Q: What does rev-vdW-DF2 give for RuCl2(CO)3 adsorbate on RuSi(110) in the CsCl structure, terminated by both Ru and Si, carrying 5.1 preadsorbed Cl per nm² (surface cell area 0.97 nm²) (remark: the surface itself rearranges; an adsorbed state may be short-lived)?
A: The shortest bond from adsorbate Ru to surface Si is 2.50 Å, the shortest bond from adsorbate Ru to surface Ru is 2.93 Å, the shortest bond from adsorbate C to surface Ru is 2.15 Å, the shortest bond from adsorbate Cl to surface Ru is 2.53 Å, the longest Ru-C bond length within the adsorbate is 2.01 Å and the longest C-O bond length within the adsorbate is 1.18 Å.